Computed values

LAK on r2SCAN geometries predicts that an O atom (bonded to 1 In, 1 Ga and 1 Zn at 1.84 to 2.10 Å) in a-InGaZnO4 (cooling rate 270 K/ps) (sample 3, generated by quenching, no defect introduced) (remark: such values missed their lab check; a learned potential made the glass; the sign means little, as η is near 1) has an electric quadrupole coupling constant C_Q of the O-17 nucleus of -3.84 MHz.